DFT results

a slab model of the monoclinic ZrO2 (-101) surface (P21/c, free-standing, 6 cation layers) (uncovered surfaces) was studied in HSE06 on r²SCAN+rVV10 geometries (remark: this method missed its lab check; the k-mesh can miss a band edge), where its ionisation energy (from the bulk band edge, mean of both faces) equals 7.43 eV. a slab model of the monoclinic Hf0.5Zr0.5O2 (001) surface (P21/c, free-standing, 8 cation layers) (Hf and Zr ordered on alternating planes, unpassivated) was studied in r²SCAN+rVV10 (remark: not checked against measurements; the k-mesh can miss a band edge), where its ionisation energy (face with the higher vacuum level) equals 7.31 eV, its ionisation energy (face with the lower vacuum level) equals 7.14 eV, its electron affinity (face with the higher vacuum level) equals 3.51 eV, its electron affinity (face with the lower vacuum level) equals 3.34 eV and its theoretical band gap (counting any surface states) equals 3.80 eV. a Pca2_1 HfO2 (001) slab in vacuum (6 cation layers) (polar c axis, -1.5% in-plane biaxial strain, unpassivated, face labels refer to the polarization before relaxation) was studied in HSE06 on r²SCAN+rVV10 geometries (remark: not checked against measurements; the film left that phase as it relaxed, and what it became depends on the search; the k-mesh can miss a band edge), where its ionisation energy (polarization's positive face) equals 8.31 eV, its ionisation energy (polarization's negative face) equals 8.31 eV, its electron affinity (polarization's positive face) equals 2.98 eV, its electron affinity (polarization's negative face) equals 2.99 eV and its theoretical band gap (counting any surface states) equals 5.32 eV. Within r²SCAN+rVV10, a free-standing (110) film of 16 cation layers cut from zinc blende (F-43m) AlN (indexing cell: 4.4 × 4.4 × 4.4 Å, adsorbates: none) (remark: not checked against measurements; the k-mesh can miss a band edge) is found to have an ionisation energy (mean of both faces) of 5.87 eV, an electron affinity (mean of both faces) of 2.58 eV and a theoretical band gap (counting any surface states) of 3.28 eV.